Simulation summary

According to DFT-PBEsol, Y_Ga in GaSb-I (neutral, Y relaxed off the site, like an interstitial beside a vacancy) (remark: from a small supercell, whose images affect the defect strongly) has a distance from Y to Ga (the 3 nearest Ga among the neighbors of Y and of its starting site) of 2.94 Å, a distance from Y to Sb (the 3 nearest Sb among the neighbors of Y and of its starting site) of 2.96 Å, a distance from Y to Sb (the 4th to 6th nearest Sb among the neighbors of Y and of its starting site) of 3.19 Å and a distance from Y to Sb (the 7th nearest Sb among the neighbors of Y and of its starting site) of 4.62 Å.